Neutral bismuth on the calcium site in CaPd₃Bi (#74) (30-atom supercell) was studied in r2SCAN+SOC, where its electronic DOS in a window of about ±0.4 eV centered on the Fermi energy equals 0.441 states/eV per atom.
A neutral vacant oxygen site (site 6 of 7) in LiTiP₂O₇ (#4) (44-atom supercell) was studied in HSE (remark: doubtful), where its calculated largest energy gap near the Fermi level equals 3.044 eV.
Within r²SCAN, the (110) facet of MgCo₅Ga₄ (#123) (8.1 Å slab) (remark: doubtful) is found to have an E_surf of 1.5 J m-2.
Within rVV10, Ti₂NbMo₅ (#139) is found to have an electronic DOS in a window of about ±0.4 eV centered on the Fermi energy of 1.018 states/eV per atom.
Sr₆ZnIn (#12) was studied in BEEF-vdW, where its electronic DOS in a window of about ±0.4 eV centered on the Fermi energy equals 0.952 states/eV per atom.
Within r²SCAN, the (112̄0) facet of Ta₃W₃Mo (#160) (6.8 Å slab) is found to have an E_surf of 3.2 J m-2.
Within r2SCAN+SOC, SrPd2Ga (P63/mmc) (remark: doubtful: it includes the strain energy of another functional's geometry) is found to have an enthalpy of formation of -0.7 eV atom⁻¹.
A neutral vacant silver site (3-fold site) in Ag₅Hg₄P₈Cl₅ (#12) (44-site supercell, all Δμ = 0 relative to the elemental phases) was studied in GGA-PBEsol (remark: doubtful), where its formation enthalpy equals 1.1 eV.
Within MACE-MPA-0 (machine-learned potential), Mo2Co5Rh (Amm2) is found to have a G_Hill of 124.6 GPa, a Hill Young's modulus E_H of 318.4 GPa, a Γ-point frequency of the computational cell's topmost phonon branch of 247.8 1/cm, a formation energy referenced to the P63/mmc phases of MoCo₃ and MoRh₃ of 23.85 meV per atom, a Poisson's ratio from the Hill-averaged bulk and shear moduli of 0.277 and a longitudinal wave velocity of the polycrystalline aggregate of 6.330 km s⁻¹.
Within r²SCAN, BaSr2FeSn2O9 (P-3m1) (remark: doubtful: the cell and its end members may not have kept one structure) is found to have a formation energy referenced to the P3̄m1 phases of Sr₃FeSn₂O₉ and Ba₃FeSn₂O₉ of 1.715 meV per atom.
Within sX-LDA, Ba3IrO6 (C2/m) is found to have a maximum atom-resolved spin moment of 1.855 μ_B.
Within SevenNet-l3i5 (machine-learned potential), the (010) facet of Mn₄GaAl₅ (#12) (7.9 Å slab) is found to have an E_surf of 1.3 J m-2.
Ba₃Ag₈ (#71) was studied in GGA-PBEsol, where its enthalpy of formation equals -0.2 eV atom⁻¹.
Within HSE, a (100) film of WIr₃ (t_film ≈ 9 Å, surface ∥ parent {0001}_hex, Rh replacing the outermost Ir) is found to have an electronic DOS in a window of about ±0.2 eV centered on the Fermi energy of 0.649 states/eV per atom.
Ge8SSe6Te (Cm) was studied in r2SCAN+rVV10, where its unit-cell parameter a equals 22.08 angstrom, its lattice constant b equals 7.665 angstrom and its c equals 9.045 angstrom.
Within HSE, a (100) film of Pt₂Pd₂Sn (~9 Å slab cut parallel to {100} of the tetragonal parent structure, with Co occupying the outermost Pd sites) is found to have an electronic DOS in a window of about ±0.2 eV centered on the Fermi energy of 0.421 states/eV per atom, a spin polarization near E_F of -0.68 % and a maximum atom-resolved spin moment of 2.546 μ_B.
The (100) surface of PtAg2 (P2/m) (6.9 Å film) was studied in HSE, where its electronic DOS in a window of about ±0.2 eV centered on the Fermi energy equals 0.366 states/eV per atom.
Within LDA, CuMoO₄-III (remark: not the ground state) is found to have a maximum atom-resolved spin moment of 0.589 μ_B.
Mg₂Pt₉Ni (#123) was studied in PBEsol+DMFT, where its max. long-lived d moment (PM state) equals 0.355 μ_B and its highest instantaneous on-site magnetic moment of the d electrons equals 1.046 μ_B.
A tantalum-for-hafnium substitution (next to 6 Te) in Hf₂ZrSeTe₅ (#156) (on 1 of 8 sublattice sites) was studied in rVV10, where its electronic DOS in a window of about ±0.4 eV centered on the Fermi energy equals 0.320 states/eV per atom.
Cd substituting for Ta in Ta3Sn (Pm-3n) (1 in 24) was studied in GGA-PBEsol, where its ΔE_sub equals 1.0 eV.
A neutral vacant tin site (site 3 of 3) in Sn₃Ge₄ (#2) (supercell of 28 atoms, under germanium-rich conditions) was studied in PET-OMat-S (machine-learned potential), where its formation enthalpy equals 1.8 eV.
Sc₅GeSe₂S₃ (#12) was studied in GGA-PBEsol, where its calculated E_g equals 0.0 eV.
Neutral vanadium on the ruthenium site in V₂MoRu (#123) (32-atom supercell) was studied in HSE, where its electronic DOS in a window of about ±0.4 eV centered on the Fermi energy equals 0.398 states/eV per atom.
A (110) film of TiIrO₄ (~9 Å slab cut parallel to {100} of the tetragonal parent structure, with Se occupying the outermost O sites) was studied in rev-vdW-DF2, where its calculated E_g equals 0.0 eV.
A silver-for-indium substitution in CuIn₂Bi₂ (#15) (on 1 of 12 sublattice sites) was studied in LDA, where its electronic DOS in a window of about ±0.4 eV centered on the Fermi energy equals 0.403 states/eV per atom.
Cs₂Rb₂RhO₄ (#8) was studied in PBEsol+SOC, where its total magnetic moment per atom equals 0.3 Bohr magnetons per atom.
The (112̄0) facet of HgPbO₃ (#148) (11.6 Å slab) was studied in r²SCAN, where its electron affinity χ equals 6.4 eV.
ilmenite CdSnO3 (R-3) was studied in PBEsol+D3, where its calculated largest energy gap near the Fermi level equals 1.001 eV and its calculated occupied-unoccupied gap equals 1.001 eV. When it is measured, the band gap is 3.07 eV (ilmenite).
Within HSE, the (100) facet of LaAuZn₂In (#119) (8.7 Å slab) (remark: doubtful) is found to have an electronic DOS in a window of about ±0.2 eV centered on the Fermi energy of 0.386 states/eV per atom.
An antimony-for-phosphorus substitution (site 2 of 4) in In₂GaP₂As (#8) (on 1 of 12 sublattice sites) was studied in PET-MAD-S 1.6 (machine-learned potential), where its ΔE_sub equals 0.8 eV.
A nickel-for-indium substitution (6-fold site) in In₃S₄ (#141) (on 1 of 12 sublattice sites) was studied in N12, where its electronic DOS in a window of about ±0.4 eV centered on the Fermi energy equals 0.176 states/eV per atom and its spin polarization near E_F equals -3.34 %.